Simulation summary

[r²SCAN+rVV10] CdAl4As4S in R3m: magnetic moment = 0.00 μB/atom
[r²SCAN] Pr12Ni6Tl in Im-3 (remark: 4f moments left out): magnetic moment = 0.00 μB/atom
[r²SCAN] D019 Mn3Ga in P63/mmc: magnetic moment = 0.96 μB/atom [experiment: saturation moment per atom 0.015 μB (Ni3Sn type (D0_19), 0 K, from saturation magnetization)]
[r²SCAN+U+rVV10] Li2SnV3O8 in Cc (remark: the magnetic order is undecided): magnetic moment = 0.36 μB/atom
[r²SCAN+rVV10] PtSnSi in R-3m: magnetic moment = 0.00 μB/atom
[r²SCAN] BaCo2Ge2 in I4/mmm: magnetic moment = 0.00 μB/atom
[r²SCAN] Dy2Tm3Ge4 in P21/c (remark: 4f moments left out): magnetic moment = 0.00 μB/atom
[r²SCAN] Ni3Co2Se8 in C2/m (remark: the magnetic order is undecided): magnetic moment = 0.05 μB/atom
[r²SCAN] 19H-silicon carbide: magnetic moment = 0.00 μB/atom
[r²SCAN] Ho3Cu4Ge4 in Immm (remark: 4f moments left out): magnetic moment = 0.00 μB/atom
[r²SCAN] LiCu2PS4 in I-42m: magnetic moment = 0.00 μB/atom
[r²SCAN] YNi4Cu8 in I4/mmm: magnetic moment = 0.00 μB/atom
[HSE06] Cu6Hg3As4S12 in R3: magnetic moment = 0.00 μB/atom
[r²SCAN] BaCu2O2 in I41/amd: magnetic moment = 0.00 μB/atom
[r²SCAN] CoInSn in Pnma: magnetic moment = 0.00 μB/atom
[r²SCAN] YCo3Ni2 in P6/mmm: magnetic moment = 0.96 μB/atom